crystal	case	theory	remark	binding energy of H referenced to interstitial H (5.7 Å into the amorphous Si$_3$N$_4$), Fermi energy at the CBM of Al$_{0.25}$Ga$_{0.75}$N, positive = bound [eV]
N vacancy with added H near the interface of Si$_3$N$_4$ on the polar faces of Al$_{0.25}$Ga$_{0.75}$N	1.2 Å inside a-Si$_3$N$_4$, from interface 1, the metal face (0001) of Al$_{0.25}$Ga$_{0.75}$N against Si$_3$N$_4$	HSE	one site in one model; the defect moves or rebonds away from this site; not checked against measurements	-0.82